First-principles data

H2 adsorbed on GaN(0001), with NH2 on three in four of the top Ga atoms and NH3 on the rest (coverage 0.95 per nm², intact) was studied in ωB97M-V//r²SCAN+rVV10 (remark: not checked against measurements; the slab has an unscreened polarization field), where its adsorption energy E_ads (negative = exothermic) equals -0.06 eV.

SiCl4* on Si-terminated RhSi(011) (MnP prototype, b < a < c) at a preadsorbed F coverage of 10.1 nm⁻² (lateral cell area: 1.58 nm²) was studied in rev-vdW-DF2 (remark: this method missed its lab check on clean surfaces; the surface itself rearranges; the layer rearranges into a lower form than its reference; the layer has a lower arrangement that the search missed; may include a further rebuilding of the surface), where its E_ads (negative if bound) equals -0.47 eV and its weakening of adsorption relative to the clean surface (positive if weaker) equals -0.04 eV.

SiH3Cl adsorbed on Si-terminated PtSi(011) (axes b < a < c) precovered with 3.8 CH3 per nm² (lateral cell area: 1.58 nm²) was studied in RPBE//rev-vdW-DF2 (remark: the same calculation in rev-vdW-DF2 missed its lab check on clean surfaces), where its E_ads (negative if bound) equals 0.22 eV and its weakening of adsorption relative to the clean surface (positive if weaker) equals 0.03 eV.

the MoO2Cl2 + bare diamond(100)-(2×1) symmetric-dimer system (molecular adsorption, coverage 0.99 nm⁻²) was studied in HSE06-D3//r²SCAN+rVV10 (remark: the same calculation in r2SCAN+rVV10 missed its lab check; partly dissociated, with a bond stretched by over 18%), where its adsorption energy E_ads (negative = exothermic) equals -3.32 eV.

Within ωB97M-V//r²SCAN+rVV10, CoCp(CO)2 adsorbed on hydroxylated monoclinic HfO2(001), with 7.6 bridging OH per nm² (molecular adsorption, coverage 0.95 nm⁻²) (remark: not checked against measurements) is found to have an adsorption energy E_ads (negative = exothermic) of -0.83 eV.

AlHF2 adspecies on the Al termination of Ni2Al3(10-11) was studied in optB88-vdW//rev-vdW-DF2 (remark: the same calculation in rev-vdW-DF2 missed its lab check), where its E_ads (negative if bound) equals -2.43 eV and its E_f [reference phases: Al(s), HF(g), H2(g)] equals -4.92 eV.

Within ωB97M-V//r²SCAN+rVV10, WF6 on the bare Ge(111) (2×2) adatom–rest-atom surface (molecular adsorption, coverage 0.60 nm⁻²) (remark: the same calculation in r2SCAN+rVV10 missed its lab check) is found to have an adsorption energy E_ads (negative = exothermic) of -0.73 eV.

RuCp2 adsorbed on bare ZrN(100) (coverage 0.73 per nm², intact) was studied in r²SCAN+rVV10 (remark: this method missed its lab check; partly dissociated, with a bond stretched by over 18%), where its adsorption energy E_ads (negative = exothermic) equals -2.09 eV.